Computed values

## Mn3WO6 (R3), Fe substituting for Mn (site 2 of 3), 1 in 12
r2SCAN meta-GGA results
unit-cell parameter a: 5.269 Å
lattice constant c: 14.01 Å
mean distance between the dopant and its 6 nearest neighbours: 2.128 Å
ΔV/V (per-atom volumes): -0.706 %

## monoclinic Hf4ZrS5Se5 (Cm), nanosheet, thickness 1 layer
rVV10 results
ionization potential (IP): 5.9 eV

## SrPdIn4 (P21/m), (100) surface, 8.8 Å film
HSE06 hybrid DFT results
DOS near E_F (about ±0.2 eV): 0.466 states/eV per atom

## BaLaNi2As2 (P-3m1), (11-20) surface, 8.2 Å film
vdW-DF-C09 results
remark: doubtful: it includes the strain energy of another functional's geometry
surface energy: 1.4 J m-2

## Y3RhNi (P21/m)
vdW-DF3-opt2 results
DOS near E_F (about ±0.2 eV): 0.810 states/eV per atom

## cubic CmPd3 (Pm-3m)
OFR2 results
remark: not the ground state
total magnetic moment per atom: 1.7 μ_B/atom

## orthorhombic CaNiIn4 (110) (Cmcm), thickness t = 4.2 Å
DFT-LDA results
WF: 4.1 eV

## orthorhombic Zr4Co3Rh3Ni6 (Fmmm)
BEEF-vdW results
total magnetic moment per atom: 0.2 μ_B/atom

## Mg3Au2Ag2 (C2/m), Zn substituting for Mg (next to 2 Ag, 6 Au and 6 Mg), 1 in 12
HSE06 hybrid DFT results
DOS near E_F (about ±0.4 eV): 0.238 states/eV per atom

## rhombohedral Y8SbTe4Se3 (R-3m), neutral V_Y center (next to 3 Se and 3 Te), cell size N_atoms = 32
r2SCAN meta-GGA results
average outward displacement of the defect's nearest neighbors: 0.020 Å
largest host-atom relaxation distance: 0.129 Å

## tetragonal MgPt6Bi (P4/mmm), Ag_Pt center (next to 4 Mg and 8 Pt), 1 in every 24 substituted
MS-PBEl results
remark: doubtful: it includes the strain energy of another functional's geometry
ΔE_sub: 0.6 eV

## tetragonal MoIr4Rh2Ga (P4/mmm)
OFR2 results
mean atomic volume: 14 Å³/atom